Calculated properties

1. hexagonal Ta$_2$NbN$_3$ (space group P$\bar{6}$), +1% (10$\bar{1}$0) biaxial strain: DFT-PBEsol cell volume per atom 11.4 A^3/atom
2. monoclinic TaNbO$_5$ (space group P2/m), under 20 GPa: DFT-PBE cell volume per atom 11.5 A^3/atom
3. rock-salt yttrium monoselenide: DFT-r2SCAN electronic DOS in a window of about ±0.2 eV centered on the Fermi energy 0.484 states/eV per atom, average electron speed at the Fermi level 8.762 10⁵ m/s
4. orthorhombic Ga$_3$AsSb$_2$ (space group Imm2), uniaxial strain ε = -0.8% along [100]: DFT-PBE cell volume per atom 27.7 A^3/atom
5. monoclinic Hf$_2$ZrTiO$_8$ (space group Cm): DFT-PBEsol cell volume per atom 13.3 A^3/atom
6. rutile GeO2 (space group P42/mnm), -0.75% uniaxial strain along [001]: DFT-PBEsol average lateral strain 0.272 %
7. hexagonal Mn$_3$V$_2$P$_4$ (space group P6$_3$/mmc): DFT-PBE cell volume per atom 14.1 A^3/atom
8. rhombohedral Sn$_4$PbGe$_5$ (space group R3m): MACE-MPA-0 (machine-learned potential) cell volume per atom 29.9 A^3/atom